Simulation summary

GFN1-xTB (tight binding) predicts that Ga6P5As (Pmm2, #25) (-0.8% biaxial strain in the (100) plane) has an E_strained − E_unstrained of 1.209 meV per atom and an average of the two in-plane principal stresses (tension taken as positive) of -1.080 GPa. DFT-r2SCAN gives hafnium zirconate (I4_1/a, #88) (+0.5% uniaxial strain along [001]) an E_strained − E_unstrained of 0.181 meV per atom and a longitudinal stress in uniaxial tension (+) or compression (−) of 1.498 GPa. SevenNet-0 (machine-learned potential) gives Fe5Co3 (Cmmm, #65) (+0.75% biaxial strain in the (001) plane) (remark: doubtful: it relaxed to a cell whose proportions differ from the given one's by over 8%) an E_strained − E_unstrained of 0.913 meV per atom and an average of the two in-plane principal stresses (tension taken as positive) of 1.761 GPa. DFT (LDA) predicts that W2S3Se (P3m1) (+3% uniaxial strain along [11-20]) has an E_strained − E_unstrained of 10.78 meV per atom and a longitudinal stress in uniaxial tension (+) or compression (−) of 6.269 GPa.